bare Cu(111), RuO4 adsorbed on a full inhibitor layer of (dimethylamino)dimethyl(octyl)silane (bound by SiMe2(nOct)(NMe2) → SiC12H28N* + ½ H2; 1.3 per nm²), 1.48 nm² cell; transition-state theory on optB88-vdW//r2SCAN+rVV10 (remark: not checked against measurements; with estimated vibrations); Arrhenius E<sub>des</sub> for intact molecular desorption at 250 °C 3.07 eV; log10 of the molecular desorption rate constant in s⁻¹ at 150 °C -19.6; log10 of the molecular desorption rate constant in s⁻¹ at 250 °C -12.6; log10 of the molecular desorption rate constant in s⁻¹ at 350 °C -7.8
(110)-oriented Mo with a (2×1) superstructure of O in threefold hollows (one O per two surface Mo atoms), HfCl4 adsorbed, 1.12 nm² cell; transition-state theory on rev-vdW-DF2//r2SCAN+rVV10 (remark: not checked against measurements); Arrhenius E<sub>des</sub> for intact molecular desorption at 250 °C 1.94 eV; log10 of the molecular desorption rate constant in s⁻¹ at 150 °C -6.4; log10 of the molecular desorption rate constant in s⁻¹ at 250 °C -2.0; log10 of the molecular desorption rate constant in s⁻¹ at 350 °C 1.0; log10 of the molecular desorption rate constant in s⁻¹ at 450 °C 3.2